DFT results

Sc4NbGe3 (I4/mcm), (321) surface by LDA => γ$_{surf}$ 1.8 J m⁻²
Cd4Ta3SbO14 (R-3m), (20-25) surface by r2SCAN => γ$_{surf}$ 1.5 J m⁻²
Zn4Ti3Ge3O16 (P-1), (10-1) surface by r2SCAN => γ$_{surf}$ 1.0 J m⁻²
Zr$_{6}$SiBr$_{12}$ (R$\bar{3}$) by r2SCAN+rVV10 => K$_{0}$ 32 GPa